Simulation summary

Within GGA-PBE, cubic GaV6Ge (Pm-3) (+2% (001) biaxial strain) is found to have a DOS near EF (about ±0.2 eV) of 1.507 states/eV per atom and a largest local spin magnetic moment μ_spin of 0.000 μB.

cubic AlMn (Pm-3m) (same cell size and shape as MnPt) was studied in GGA-PBEsol (remark: doubtful), where its DOS near EF (about ±0.2 eV) equals 1.006 states/eV per atom, its mean Fermi velocity ⟨vF⟩ equals 2.928 10⁵ m/s and its spin polarisation near the Fermi level equals -21.19 %.